Simulation summary

ScSb3Se6 in R-3m, R3m order with 0% unlike pairs
functional: r²SCAN+rVV10
ΔE relative to the R3m ordered structure (17% unlike pairs): 1.405 meV per atom